First-principles data

[vdW-DF-C09] orthorhombic CKNS (space group Pbcm), (010) surface plane, 6.6 Å thick film: ionisation energy = 5.97 eV
[DFT (r2SCAN)] rhombohedral As6GaIn6P (space group R3m): lattice constant a = 4.256 Å, c = 73.11 Å
[DFT (r2SCAN)] Zn4AsP7 (space group P1): mean separation ⟨d⟩ between arsenic and its 4 closest neighbors = 2.372 Å
[PBEsol+DMFT] tetragonal Al2Co2Cu (space group I4/mmm), (110) surface plane, 6.0 Å thick film: max. long-lived d moment (PM state) = 0.757 μ_B, largest unscreened (instantaneous) d-shell local moment = 1.532 μ_B, mass enhancement m*/m = 2.131
[hybrid DFT (HSE06)] monoclinic Ag7Ca3Pd2 (space group C2/m), neutral Pd-site vacancy, 36-atom supercell, elemental reference states (remark: doubtful: it includes the strain energy of another functional's geometry): energy of formation = 1.17 eV
[DFT (PBEsol)] MoSi2-type Al2Os, (001) surface plane, 12.4 Å thick film: vacuum work function = 3.18 eV
[HISS] monoclinic BaCs2I4 (space group C2/m), (010) surface plane, 10.2 Å thick film: EA = 1.84 eV
[TPSS] body-centered cubic molybdenum, substitutional Na dopant, 1/32 substitution (remark: doubtful: it includes the strain energy of another functional's geometry): substitution energy E_sub = 3.36 eV
[r2SCAN+D3(BJ)] 2H-tantalum(IV) sulfide (space group P6_3/mmc), Hf-for-Ta substitution, 1/8 substitution (remark: doubtful: the cells may differ in a second way, such as a distortion that only some of them made, so their differences needn't come from the stated change): average DOS within approximately ±0.4 eV of the Fermi level = 0.518 states/eV per atom
[TM] orthorhombic lanthanum yttrium oxide (space group Pnma), Pb-for-Y substitution, 1/8 substitution (remark: doubtful: it includes the strain energy of another functional's geometry): substitution energy E_sub = 7.24 eV
[hybrid DFT (HSE06)] rhombohedral O6SbSr2Y (space group R-3), (11-20) surface plane, 8.8 Å thick film: ionisation energy = 6.61 eV
[r2SCAN+D3(BJ)-ATM] tetragonal AgHfZr2 (space group P4/mmm), (110) surface plane, 11.1 Å thick film: E_surf = 1.96 J/m²